## gas-phase dissociative ionization e⁻ + MgCpCl → MgCp + Cl⁺ + 2 e⁻
r2SCAN-D4//ωB97X-D3(BJ) results
remark: not checked against measurements
thermochemical threshold at 0 K: 17.87 eV

## gaseous SeH(SiMe3), name: hydrido(trimethylsilyl)selenium
binary-encounter-Bethe (BEB) theory on G0W0 levels//ωB97X-D3(BJ) results
remark: not checked against measurements
electron-impact total ionization cross section (TICS) at 10 eV: 0.289 Å²
electron-impact total ionization cross section (TICS) at 12 eV: 1.18 Å²
electron-impact total ionization cross section (TICS) at 15 eV: 3.31 Å²
electron-impact total ionization cross section (TICS) at 20 eV: 7.81 Å²
electron-impact total ionization cross section (TICS) at 30 eV: 13.7 Å²
electron-impact total ionization cross section (TICS) at 50 eV: 17.7 Å²

## niobium interstitial in hydrogenated silicon nitride glass (SiN:H), 20 at.% hydrogen, charge state +3, EF at midgap, averaged over the lowest-energy site of each cell
DD-PBE0 on r2SCAN geometries results
remark: not checked against measurements; the glass is a bond-switching model; the guest binds to a flaw of the glass in some cells
insertion energy relative to an isolated Nb atom: -2.71 eV

## an O vacancy with added N near the interface of amorphous Al2O3 on bixbyite In2O3(001), 4.7 Å into the bixbyite In2O3 from interface 1
TASK results
remark: one site in one model; one charge is only metastable; the passivant doesn't stay bonded at the defect; the defect moves or rebonds away from this site; includes a wider rearrangement of the stack; the same calculation in HSE06 missed its lab check
+5/+4 transition level above the VBM of bixbyite In2O3: -0.97 eV

## the aqueous oxidation of the Si-H bond of SiH-H on an edge of a ten-atom cage cut from silicon and capped with H, as on a (100) face (a cluster model of silicon) by H2O2 with F⁻, 3 further explicit waters, etchant at 1 mol/L, its parts already together, multistep oxidation
ωB97M-V/SMD//B3LYP-D4 results
remark: this method missed its lab check
relative Gibbs energy of the pre-reactive complex (25 °C, separated reactants as zero): 24.8 kJ mol⁻¹
relative Gibbs free energy of TS1 (Si-O bond forming and 2 H transfers, 25 °C, separated reactants set to zero): 74.0 kJ mol⁻¹
G_rel of the intermediate (adduct, 25 °C, separated reactants as reference): 70.5 kJ mol⁻¹
Gibbs free energy of TS2 (H–O formation, Si–H and O–O cleavage, H transfer) relative to the separated reactants at 25 °C: 126.6 kJ mol⁻¹
Gibbs free energy change from the separated reactants to the product complex at 25 °C: -404.1 kJ mol⁻¹

## a-GaZnO (Ga:Zn = 1:2), Zn atom (bonded to 4 O at 1.88 to 2.11 Å), undefected host, quenched structure no. 4
LAK on r2SCAN geometries results
remark: such values missed their lab check; a learned potential made the glass
⁶⁷Zn quadrupolar coupling constant C_Q: -25.7 MHz

## missing O atom near the interface of an Al2O3 film on Si(001), 6.7 Å deep in a-Al2O3 on the lower Si(001) face, interface 2, 3 Al neighbours
HSE06 results
remark: one site in one model; shallow levels aren't counted; a lower structure may be missing
q(EF = E_VBM), Si: 2 e
stable charge state at the Si CBM: 0.00 e

## a-SiO2 with 4.1 surface OH sites per nm², band of the Hf-O stretch of OH bonded to Hf (one mode per cell) at the reacting site after the step (O)2Hf(NEtMe)2* + H2O → (O)2Hf(NEtMe)(OH)* + HNEtMe (earlier: Hf(NEtMe)4 binds at O-H and loses NEtMe as HNEtMe, then the grafted group loses NEtMe as HNEtMe to another O-H), 1.5 nm² surface cell
r2SCAN+rVV10 results
remark: one small patch, and a learned potential made the glass; the product may have lower forms
average interatomic distance in the bonds that stretch: 1.922 Å
interatomic force constant along the bond axis, from the Cartesian Hessian: 25.2 eV/Å²

## reaction Ru(dmpd)2(g) + 11 O2(g) → Ru(s) + 8 CO2(g) + 6 CO(g) + 11 H2(g), dmpd: 2,4-dimethylpentadienyl
RPBE//rev-vdW-DF2 results
remark: this method missed its lab check, putting depositions too far uphill
electronic contribution to the reaction energy: -35.71 eV
Gibbs free energy of reaction at 200 °C and 1 bar partial pressure of each gas: -45.95 eV
Gibbs free energy of reaction at 300 °C and 1 bar partial pressure of each gas: -47.66 eV
Gibbs free energy of reaction at 400 °C and 1 bar partial pressure of each gas: -49.38 eV

## rutile GeO2 (P42/mnm) with Si on 6.25% of the Ge sites (2.2×10²¹ cm⁻³), periodic array of neutral dopants, at the undoped r2SCAN lattice, no spin-orbit coupling
HSE06 on r2SCAN geometries results
remark: not checked against measurements
change in VBM energy due to doping, with the host atom cores as reference: 0.046 eV
unfolded spectral weight of the valence band maximum: 99 %
Si character of the VBM: 0.0 %
change in CBM energy due to doping, with the host atom cores as reference: 0.046 eV
remaining spectral weight at the bottom of the conduction band: 99 %
proportion of the CBM wavefunction residing on Si: 1.8 %

## shorted metal-ferroelectric-metal structure of Pca2_1 Hf0.5Zr0.5O2(001) with Ti-terminated TiN(111) as top and bottom electrodes, 8 cation planes thick, ordered alloy, rock-salt TiN strained to fit the film, abrupt single-domain model, polarization counted from cubic fluorite, with Ta in place of all the outermost cations and 1/2 O added for each outermost cation at its top interface, at the bottom electrode
PBEsol with a finer k-mesh on r2SCAN+rVV10 geometries results
remark: the same calculation in r2SCAN+rVV10 missed its lab check; includes any change in the interface's bonding
switching-induced shift of the electron injection barrier (P away from minus toward the electrode): 0.47 eV

## hydroxylated anatase TiO2(001) with 4.7 terminal OH/nm², reaction O-H* + Ti(C5Me5)(OMe)3 → O-Ti(C5Me5)(OMe)2* + MeOH (first ligand exchange), 1.28 nm² supercell
r2SCAN+rVV10 results
ZPE(TS) − ZPE(adsorbed state): -0.05 eV
ZPE contribution to the saddle-point energy relative to the separated reactants: -0.03 eV
ZPE correction to the adsorption energy of the unreacted adsorbed state: 0.01 eV
zero-point energy correction to the reaction energy from the separated reactants to the separated products: -0.01 eV